First-principles data

## RbSn4S8 in C2/m
r2SCAN+rVV10 results
luminous transmittance T_lum for a 10 nm thin film: 92 %
width of the energy range where the principal components of Re ε differ in sign: 0.77 eV
mean ε2 over 800–2500 nm (interband only, no Drude term): 0.01

## Ba6Zn5Ga in Cmmm
r2SCAN meta-GGA results
luminous transmittance T_lum for a 10 nm thin film: 34 %
width of the energy range where the principal components of Re ε differ in sign: 0.00 eV
mean ε2 over 800–2500 nm (interband only, no Drude term): 26

## Sr2PdCu3Ge4 in P-4m2
r2SCAN meta-GGA results
luminous transmittance T_lum for a 10 nm thin film: 45 %
width of the energy range where the principal components of Re ε differ in sign: 0.00 eV
mean ε2 over 800–2500 nm (interband only, no Drude term): 33

## SrCa3Au in P2_1/m
r2SCAN meta-GGA results
luminous transmittance T_lum for a 10 nm thin film: 57 %
width of the energy range where the principal components of Re ε differ in sign: 0.00 eV
mean ε2 over 800–2500 nm (interband only, no Drude term): 31

## Y6Ge2SbTe3 in C2/m
r2SCAN+rVV10 results
luminous transmittance T_lum for a 10 nm thin film: 40 %
width of the energy range where the principal components of Re ε differ in sign: 0.00 eV
mean ε2 over 800–2500 nm (interband only, no Drude term): 3.2

## SrMgNiGa in R3m
r2SCAN meta-GGA results
luminous transmittance T_lum for a 10 nm thin film: 41 %
width of the energy range where the principal components of Re ε differ in sign: 0.04 eV
mean ε2 over 800–2500 nm (interband only, no Drude term): 28

## Sr2Au in Pnnm
r2SCAN meta-GGA results
luminous transmittance T_lum for a 10 nm thin film: 45 %
width of the energy range where the principal components of Re ε differ in sign: 0.00 eV
mean ε2 over 800–2500 nm (interband only, no Drude term): 23

## BaCa6Mg in R-3m
r2SCAN meta-GGA results
luminous transmittance T_lum for a 10 nm thin film: 57 %
width of the energy range where the principal components of Re ε differ in sign: 0.00 eV
mean ε2 over 800–2500 nm (interband only, no Drude term): 33

## ScSe5 in Cmcm
r2SCAN+rVV10 results
luminous transmittance T_lum for a 10 nm thin film: 42 %
width of the energy range where the principal components of Re ε differ in sign: 1.00 eV
mean ε2 over 800–2500 nm (interband only, no Drude term): 10

## SrMg2Rh2B in P4/mmm
r2SCAN meta-GGA results
luminous transmittance T_lum for a 10 nm thin film: 41 %
width of the energy range where the principal components of Re ε differ in sign: 0.00 eV
mean ε2 over 800–2500 nm (interband only, no Drude term): 17

## Cu5Te2Se2 in C2/m
r2SCAN meta-GGA results
luminous transmittance T_lum for a 10 nm thin film: 74 %
width of the energy range where the principal components of Re ε differ in sign: 0.09 eV
mean ε2 over 800–2500 nm (interband only, no Drude term): 22

## ordered Sn3AsTe0.5Se1.5 in C2/m
r2SCAN+rVV10 results
luminous transmittance T_lum for a 10 nm thin film: 9 %
width of the energy range where the principal components of Re ε differ in sign: 0.04 eV
mean ε2 over 800–2500 nm (interband only, no Drude term): 10

## ordered Sr0.5Ca0.5Ag in Amm2
r2SCAN meta-GGA results
luminous transmittance T_lum for a 10 nm thin film: 43 %
width of the energy range where the principal components of Re ε differ in sign: 0.00 eV
mean ε2 over 800–2500 nm (interband only, no Drude term): 27

## YCuAuGe2 in I-4m2
r2SCAN meta-GGA results
luminous transmittance T_lum for a 10 nm thin film: 31 %
width of the energy range where the principal components of Re ε differ in sign: 0.08 eV
mean ε2 over 800–2500 nm (interband only, no Drude term): 33

## TaS2 in P6_3/mmc
r2SCAN+rVV10 results
luminous transmittance T_lum for a 10 nm thin film: 63 %
width of the energy range where the principal components of Re ε differ in sign: 0.45 eV
mean ε2 over 800–2500 nm (interband only, no Drude term): 1.2

## Fr2ScTe3 in Cmcm
r2SCAN+rVV10 results
luminous transmittance T_lum for a 10 nm thin film: 84 %
width of the energy range where the principal components of Re ε differ in sign: 1.46 eV
mean ε2 over 800–2500 nm (interband only, no Drude term): 0.14

## Sr4CuAg3 in Pmm2
r2SCAN meta-GGA results
luminous transmittance T_lum for a 10 nm thin film: 45 %
width of the energy range where the principal components of Re ε differ in sign: 0.00 eV
mean ε2 over 800–2500 nm (interband only, no Drude term): 26

## RuO3 in P6322
r2SCAN meta-GGA results
luminous transmittance T_lum for a 10 nm thin film: 33 %
width of the energy range where the principal components of Re ε differ in sign: 0.00 eV
mean ε2 over 800–2500 nm (interband only, no Drude term): 43

## AgMnSeF2 in P4/mmm
r2SCAN meta-GGA results
luminous transmittance T_lum for a 10 nm thin film: 95 %
width of the energy range where the principal components of Re ε differ in sign: 0.42 eV
mean ε2 over 800–2500 nm (interband only, no Drude term): 2.8

## La2NS in R-3m
r2SCAN meta-GGA results
luminous transmittance T_lum for a 10 nm thin film: 90 %
width of the energy range where the principal components of Re ε differ in sign: 0.00 eV
mean ε2 over 800–2500 nm (interband only, no Drude term): 11

## CaAgGa in P-6m2
r2SCAN meta-GGA results
luminous transmittance T_lum for a 10 nm thin film: 37 %
width of the energy range where the principal components of Re ε differ in sign: 0.00 eV
mean ε2 over 800–2500 nm (interband only, no Drude term): 16

## ScHf4N5 in R-3m
r2SCAN meta-GGA results
luminous transmittance T_lum for a 10 nm thin film: 70 %
width of the energy range where the principal components of Re ε differ in sign: 0.00 eV
mean ε2 over 800–2500 nm (interband only, no Drude term): 17